Simulation summary

Q: What does DFT (r2SCAN) give for Cs₃Y₂Sb₃ (space group Pmmn, #59)?
A: The magnetization M is 0.00 μ_B/atom.

Q: What does DFT (r2SCAN) give for Ca₂Co₃Fe₂O₁₀ (space group P1, #1)?
A: The atomic volume is 11.2 Å³/atom.